Relaxed structures from a DFT study of cyclo[CCCHCH(O)CH] adsorbed on Ir(100)

They can include metastable forms and reference structures, such as a clean host or a free molecule. Learned potentials proposed many of the starting structures, and made any amorphous part.

A slab (C5H3Ir80O), relaxed in rev-vdW-DF2 with the first 48 atoms held:
89
Lattice="10.9144 0 0 0 10.9144 0 0 0 25" pbc="T T F"
Ir 0 0 6
Ir 2.729 0 6
Ir 5.457 0 6
Ir 8.186 0 6
Ir 0 2.729 6
Ir 2.729 2.729 6
Ir 5.457 2.729 6
Ir 8.186 2.729 6
Ir 0 5.457 6
Ir 2.729 5.457 6
Ir 5.457 5.457 6
Ir 8.186 5.457 6
Ir 0 8.186 6
Ir 2.729 8.186 6
Ir 5.457 8.186 6
Ir 8.186 8.186 6
Ir 1.364 1.364 7.929
Ir 4.093 1.364 7.929
Ir 6.822 1.364 7.929
Ir 9.55 1.364 7.929
Ir 1.364 4.093 7.929
Ir 4.093 4.093 7.929
Ir 6.822 4.093 7.929
Ir 9.55 4.093 7.929
Ir 1.364 6.822 7.929
Ir 4.093 6.822 7.929
Ir 6.822 6.822 7.929
Ir 9.55 6.822 7.929
Ir 1.364 9.55 7.929
Ir 4.093 9.55 7.929
Ir 6.822 9.55 7.929
Ir 9.55 9.55 7.929
Ir 0 0 9.859
Ir 2.729 0 9.859
Ir 5.457 0 9.859
Ir 8.186 0 9.859
Ir 0 2.729 9.859
Ir 2.729 2.729 9.859
Ir 5.457 2.729 9.859
Ir 8.186 2.729 9.859
Ir 0 5.457 9.859
Ir 2.729 5.457 9.859
Ir 5.457 5.457 9.859
Ir 8.186 5.457 9.859
Ir 0 8.186 9.859
Ir 2.729 8.186 9.859
Ir 5.457 8.186 9.859
Ir 8.186 8.186 9.859
Ir 6.822 1.371 11.811
Ir 1.364 4.109 11.844
Ir 4.092 4.088 11.818
Ir 6.822 4.087 11.809
Ir 9.551 4.088 11.818
Ir 1.364 6.807 11.824
Ir 4.11 6.802 11.802
Ir 6.822 6.812 11.804
Ir 9.533 6.802 11.802
Ir 1.364 9.562 11.802
Ir 4.093 9.569 11.799
Ir 6.822 9.562 11.793
Ir 9.55 9.569 11.799
Ir 1.364 1.37 11.856
Ir 4.063 1.354 11.861
Ir 9.58 1.354 11.861
Ir 5.464 2.733 13.643
Ir 8.179 2.733 13.643
Ir 5.471 5.452 13.639
Ir 8.172 5.452 13.639
Ir 2.794 8.228 13.618
Ir 5.481 8.19 13.61
Ir 8.162 8.19 13.61
Ir 10.849 8.228 13.618
Ir 5.477 10.912 13.641
Ir 8.167 10.912 13.641
Ir 2.732 2.76 13.661
Ir 10.911 2.76 13.661
Ir 2.762 10.887 13.732
Ir 10.881 10.887 13.732
Ir 2.76 5.454 13.773
Ir 10.883 5.454 13.773
C 0.633 6.853 15.137
C 2.095 6.854 15.137
O 1.364 10.344 15.343
C 0.159 8.119 15.703
C 2.569 8.12 15.703
C 1.364 9.02 16.052
H 3.507 8.236 16.249
H 10.135 8.236 16.248
H 1.364 9.319 17.114

A slab (C5H3Ir80O), relaxed in rev-vdW-DF2 with the first 48 atoms held:
89
Lattice="10.9144 0 0 0 10.9144 0 0 0 25" pbc="T T F"
Ir 0 0 6
Ir 2.729 0 6
Ir 5.457 0 6
Ir 8.186 0 6
Ir 0 2.729 6
Ir 2.729 2.729 6
Ir 5.457 2.729 6
Ir 8.186 2.729 6
Ir 0 5.457 6
Ir 2.729 5.457 6
Ir 5.457 5.457 6
Ir 8.186 5.457 6
Ir 0 8.186 6
Ir 2.729 8.186 6
Ir 5.457 8.186 6
Ir 8.186 8.186 6
Ir 1.364 1.364 7.929
Ir 4.093 1.364 7.929
Ir 6.822 1.364 7.929
Ir 9.55 1.364 7.929
Ir 1.364 4.093 7.929
Ir 4.093 4.093 7.929
Ir 6.822 4.093 7.929
Ir 9.55 4.093 7.929
Ir 1.364 6.822 7.929
Ir 4.093 6.822 7.929
Ir 6.822 6.822 7.929
Ir 9.55 6.822 7.929
Ir 1.364 9.55 7.929
Ir 4.093 9.55 7.929
Ir 6.822 9.55 7.929
Ir 9.55 9.55 7.929
Ir 0 0 9.859
Ir 2.729 0 9.859
Ir 5.457 0 9.859
Ir 8.186 0 9.859
Ir 0 2.729 9.859
Ir 2.729 2.729 9.859
Ir 5.457 2.729 9.859
Ir 8.186 2.729 9.859
Ir 0 5.457 9.859
Ir 2.729 5.457 9.859
Ir 5.457 5.457 9.859
Ir 8.186 5.457 9.859
Ir 0 8.186 9.859
Ir 2.729 8.186 9.859
Ir 5.457 8.186 9.859
Ir 8.186 8.186 9.859
Ir 1.376 1.355 11.839
Ir 4.09 1.371 11.833
Ir 6.814 1.363 11.806
Ir 9.549 1.371 11.796
Ir 1.391 4.064 11.842
Ir 4.1 4.094 11.817
Ir 6.827 4.108 11.801
Ir 9.561 4.098 11.801
Ir 1.354 6.811 11.791
Ir 4.106 6.833 11.812
Ir 6.825 6.832 11.811
Ir 9.551 6.82 11.802
Ir 6.822 9.545 11.82
Ir 9.547 9.546 11.802
Ir 4.087 9.56 11.847
Ir 1.373 9.554 11.853
Ir 8.191 0.009 13.623
Ir 10.857 0.002 13.625
Ir 8.198 2.736 13.627
Ir 10.891 2.736 13.639
Ir 5.509 2.765 13.621
Ir 2.734 5.475 13.628
Ir 5.474 5.481 13.635
Ir 8.196 5.459 13.63
Ir 10.91 5.456 13.634
Ir 8.204 8.179 13.639
Ir 10.893 8.164 13.636
Ir 5.489 0.085 13.712
Ir 2.771 2.83 13.717
Ir 2.703 8.08 13.711
Ir 5.509 8.178 13.758
Ir 2.58 10.913 13.829
C 4.794 9.514 15.147
C 3.353 9.26 15.169
O 3.038 1.448 15.333
C 5.05 10.8 15.792
C 2.684 10.246 15.932
C 3.673 0.47 16.234
H 5.931 0.112 16.396
H 1.695 10.183 16.386
H 3.689 0.904 17.244
